First-principles data

CoAl atomic layer deposition (thermal, dose order CoCp(CO)2, Al(C₂H₅)₃, starting surface Al/Co-terminated CoAl(110)), doses: 10 Pa for 2 s then 100 Pa for 10 s, with 5 s purges by a mean-field microkinetic model on RPBE//rev-vdW-DF2 (worse than guessing on published processes) (remark: this model missed its lab check; the model has no sink for the precursor's carbon, so any that stays limits growth; no growth of CoAl, with solid C favoured; that may be false, as this functional puts deposition too far uphill) => net Al growth per cycle at 100 °C 0.00 atoms/nm², net Co growth per cycle at 100 °C 0.00 atoms/nm², net Al growth per cycle at 200 °C 0.00 atoms/nm², net Co growth per cycle at 200 °C 0.00 atoms/nm², net Al growth per cycle at 300 °C 0.00 atoms/nm², net Co growth per cycle at 300 °C 0.00 atoms/nm²